Computed values

When the reaction Si-N + H2O → Si-OH + H-N of one molecule with one Si-N bond in amorphous SiN:H containing 20 at.% hydrogen (modeled as Si44N62H26) (in the pre-reaction complex at one representative 1.8 Å Si–N bond, attacked Si coordinated by 4 N, leaving N by 3 Si at 113° and 140° to that bond) is calculated with r2SCAN+rVV10 (remark: the glass is a bond-switching model), the Bader charge on the attacked Si atom is 3.08 e, the net Bader charge on the departing N is -2.30 e, the Bader charge of the molecule-derived O is -1.30 e and the partial charge (Bader) on the transferred H is 0.63 e.
We ran r2SCAN+rVV10 on the reaction Si-O + HF → Si-F + H-O of one molecule with one Si-O bond in amorphous Si42C10O64 cell representing H-free SiOC with 9 at.% C (reacted configuration for one typical 1.63 Å bond, starting first shell of attacked Si: 4 O, of departing O: 2 Si, starting angle at O 134°) (remark: the glass is a bond-switching model; the attacked bond doesn't fully break) and found that its Bader charge on the attacked Si atom is 3.28 e, its net Bader charge on the departing O is -1.52 e, its Bader charge of the molecule-derived F is -0.86 e and its partial charge (Bader) on the transferred H is 0.69 e.
We ran r2SCAN+rVV10 on the reaction Si-O + HF → Si-F + H-O of one molecule with one Si-O bond in SiO2 (amorphous) (molecule alongside, prior to cleavage of one 1.62 Å bond chosen for its low-lying saddle point, between the attacked Si (bonded to 4 O) and the leaving O (bonded to 2 Si, angle at O 128°)) (remark: a learned potential made the glass) and found that its Bader charge on the attacked Si atom is 3.26 e, its net Bader charge on the departing O is -1.62 e, its Bader charge of the molecule-derived F is -0.79 e and its partial charge (Bader) on the transferred H is 0.76 e.
We ran r2SCAN+rVV10 on the reaction Si-N + NH3 → Si-NH2 + H-N of one molecule with one Si-N bond in amorphous hydrogenated silicon-rich nitride (SiN:H) with 13 atomic percent hydrogen (simulation cell Si52N56H16) (at one 1.78 Å bond picked as typical, with the attacked Si bonded to 3 N and 1 Si, and the leaving N to 3 Si at angles of 116° and 122° to the bond, before the molecule comes) (remark: the glass is a bond-switching model) and found that its Bader charge on the attacked Si atom is 2.24 e and its net Bader charge on the departing N is -2.30 e.